We ran DFT-LDA on orthorhombic NbWO5 in Amm2, orthorhombic and found that its D(E) averaged from about 0.2 eV below to about 0.2 eV above E_F is 0.449 states/eV per atom.

When HfWAlC in P-6m2 (at 8 GPa) is calculated with DFT (r2SCAN), the D(E) averaged from about 0.2 eV below to about 0.2 eV above E_F is 0.521 states/eV per atom.

We ran DFT (PBE) on tetragonal Pb2NbTiO6 in P4/mmm, tetragonal ([110] axis strained uniaxially by +2%) and found that its D(E) averaged from about 0.2 eV below to about 0.2 eV above E_F is 0.255 states/eV per atom, its maximum spin magnetic moment on a single atom is 0.001 Bohr magnetons, its E_strained − E_unstrained is 2.579 meV atom⁻¹ and its axial stress under uniaxial loading (tensile positive) is 3.361 GPa.

We ran DFT (r2SCAN) on tetragonal KFe2As2 in I4/mmm, tetragonal ([100] axis strained uniaxially by +1%) and found that its D(E) averaged from about 0.2 eV below to about 0.2 eV above E_F is 0.622 states/eV per atom, its spin polarization around the Fermi energy is -32.49 % and its maximum spin magnetic moment on a single atom is 1.355 Bohr magnetons.

When orthorhombic YGaSb2 in C2221, orthorhombic (with the lattice vectors of LaGaSb2) is calculated with DFT (PBEsol) (remark: doubtful), the D(E) averaged from about 0.2 eV below to about 0.2 eV above E_F is 0.223 states/eV per atom.

We ran r²SCAN+rVV10 on CuGaAsCl in R3m and found that its D(E) averaged from about 0.2 eV below to about 0.2 eV above E_F is 0.222 states/eV per atom.

We ran DFT (PBE) on tetragonal ordered Zr0.5Ti0.5N in P4/mmm, tetragonal and found that its D(E) averaged from about 0.2 eV below to about 0.2 eV above E_F is 0.406 states/eV per atom and its ⟨v_F⟩ is 7.454 10⁵ m/s.

We ran DFT (r2SCAN) on tetragonal LuBiTi2O6 in P4/mmm, tetragonal (under 6 GPa) and found that its D(E) averaged from about 0.2 eV below to about 0.2 eV above E_F is 0.595 states/eV per atom.

When orthorhombic ordered W0.5Mo0.5 in Cmmm, orthorhombic (-3.6% isotropic strain within the (001) plane) is calculated with DFT (PBE), the D(E) averaged from about 0.2 eV below to about 0.2 eV above E_F is 0.566 states/eV per atom, the E_strained − E_unstrained is 68.45 meV atom⁻¹ and the mean biaxial stress (tension positive) is -20.15 GPa.

When hexagonal Ru5Pt3 in P-6m2, hexagonal is calculated with vdW-DF-C09, the D(E) averaged from about 0.2 eV below to about 0.2 eV above E_F is 1.124 states/eV per atom.

We ran revTPSS on cubic BaBiO3 in Fm-3m, cubic and found that its D(E) averaged from about 0.2 eV below to about 0.2 eV above E_F is 0.104 states/eV per atom and its ΔE (vs. C2/m phase) is 22.28 meV atom⁻¹.

When hexagonal PtSTe in P-6m2, hexagonal is calculated with rSCAN, the D(E) averaged from about 0.2 eV below to about 0.2 eV above E_F is 0.531 states/eV per atom.